HSE06-D3(BJ)//r²SCAN+rVV10 run on α-cristobalite SiO₂(101) slab terminated by 4.9 single Si–OH groups per nm² of surface, etch step (*O)3Si(SH) + HF(g) + H2O(g) → (*O)3SiF + H2O(g) + H2S(g) (HF replacing SH, with H2O as the proton's relay), 1.63 nm² supercell (remark: r2SCAN+rVV10 missed its lab check on barriers) finished: E_act (adsorbed reactants → TS) = 1.35 eV, transition-state energy minus the sum of the isolated reactant energies = 0.09 eV, reverse activation energy relative to the adsorbed products = 1.66 eV
rev-vdW-DF2//r²SCAN+rVV10 run on clean Si(001)-2×1, reaction GeH3CH3(g) → GeH2CH3* + H* (dissociative adsorption) at the two atoms of one dimer (bare Si and bare Si), 2.36 nm² cell (remark: r2SCAN+rVV10 missed its lab check on barriers) finished: barrier height referenced to the adsorbed state = 0.34 eV, ΔE‡ measured from the infinitely separated reactants = -0.24 eV, reverse activation energy = 2.03 eV